DFT results

CH2NH2(ads) on Al3Ta(110) with Al termination
functional: rev-vdW-DF2
net charge of the adsorbed species by Bader analysis: -0.81 e
ΔWF on adsorption, 1.4 nm² per adsorbate: -0.40 eV
highest-frequency harmonic mode of the adsorbate: 3372 1/cm

a-InGaZnO4 (cooling rate 270 K/ps), O atom (bonded to 3 In; 3.07 Å from the defect) at an O vacancy (charge +2; the missing O was bonded to 1 In, 1 Ga and 2 Zn; nearest metals In at 2.2 Å, Ga at 2.4 Å, Zn at 2.4 Å, Zn at 2.5 Å and In at 3.6 Å)
functional: LAK on r2SCAN geometries
remark: such values missed their lab check; a learned potential made the glass
¹⁷O C_Q: 4.30 MHz

gas-phase reaction GaH2(NEtMe) → GaH3 + MeN=CHMe
functional: ωB97M-V//PBE0-D3(BJ)
remark: not checked against measurements
ΔH(298 K) of reaction: 123.0 kJ/mol
reaction Gibbs free energy at 298 K and 1 bar: 79 kJ/mol
reaction Gibbs free energy at 500 K and 1 bar: 48 kJ/mol
reaction Gibbs free energy at 700 K and 1 bar: 18 kJ/mol

bare Ru(0001), reaction [C5H9O2]* + Hf(NMe2)4 → NMe2* + [C5H9O2]Hf(NMe2)3* (Hf(NMe2)4 = tetrakis(dimethylamido)hafnium) at a full inhibitor layer of pivalic acid (bound by tBuCOOH → C5H9O2* + ½ H2; 3.8 per nm²), less one molecule per cell,, 1.57 nm² cell
functional: r2SCAN+rVV10
Bader charge on the reacting Ru atom in the transition state: 0.08 e
Bader charge on the reacting O atom in the transition state: -1.29 e
Bader charge on the reacting Hf atom in the transition state: 2.49 e
Bader charge on the reacting N atom in the transition state: -1.15 e

one Li atom adsorbed on 6% biaxially tensile-strained free-standing monolayer h-BN with a single B vacancy
functional: RPBE on r2SCAN+rVV10 geometries
remark: the same calculation in r2SCAN+rVV10 missed its lab check
E_sheet + E_free atom − E_sheet+atom at the most stable site: 4.75 eV
penetration transition-state energy vs. free atom: -4.09 eV
lowest-energy-site energy with respect to an adatom on the pristine monolayer: -4.79 eV
saddle-point energy for permeation through the sheet, relative to an adatom on the pristine sheet: -4.13 eV

SiCl2-adsorbed α-cristobalite SiO2 (101) surface, 4.9 single silanol groups/nm², adsorbed as the whole molecule, 0.61 per square nanometre
functional: RPBE-D3//r2SCAN+rVV10
remark: the same calculation in r2SCAN+rVV10 missed its lab check; at best metastable, as a reacted form is lower in r2SCAN+rVV10
E_ads (negative for stable adsorption): -0.63 eV

amorphous In-Ga-Zn oxide (In:Ga:Zn = 1:3:6), O atom (bonded to 1 In and 3 Zn; 3.09 Å from the defect) at an O vacancy (charge 0; the missing O was bonded to 1 Ga and 3 Zn; nearest metals Zn at 1.4 Å, Zn at 1.6 Å, Zn at 2.0 Å, Ga at 2.5 Å and Zn at 2.9 Å)
functional: r²SCAN
remark: such values missed their lab check; a learned potential made the glass
¹⁷O C_Q: 2.02 MHz
EFG asymmetry parameter η: 0.82

a single Mo adatom at a close-packed step, with Co in every second site of its edge, of Mo(110)
functional: transition-state theory on r2SCAN+rVV10 with PBEsol's prefactor
remark: this method missed its lab check on barriers; the added element's arrangement is assumed
hopping rate per path along the step edge, at its foot, at 25 °C: 1.8 s⁻¹
hopping rate per path along the step edge, at its foot, at 100 °C: 520 s⁻¹
hopping rate per path along the step edge, at its foot, at 250 °C: 330000 s⁻¹
hopping rate per path along the step edge, at its foot, at 400 °C: 1.2e+07 s⁻¹